{"formula": "(111)-oriented L12 YTl₃ surface", "case": "5.4 Å film", "xc": "DFT (r2SCAN)", "surface energy [J/m2]": 0.6}